crystal & symmetry & theory & volume [Å^3/atom] \\
\hline
In$_{3}$GaNPAs$_{2}$ & Cm & PBEsol & 22.4 \\